Calculated properties

Task: estimate the MACE-MPA-0+D3(BJ) (machine-learned potential) result for K3BO3 (space group P63/m).
Answer: formation enthalpy -2.09 eV/atom

Q: What does PBEsol+D3 give for strontium magnesium sulfide (SrMg3S4) (space group Cmmm)?
A: The formation enthalpy is -1.78 eV/atom.